Computed values

We ran r²SCAN on NaSc2NbO6 (No. 146) and found that its density ρ is 4.149 g/cc, its mean nearest-neighbour distance is 2.021 Å, its a-axis length is 5.380 Å, its lattice constant c is 14.46 Å and its avg. distance from Sc to its 6 NNs is 2.127 Å.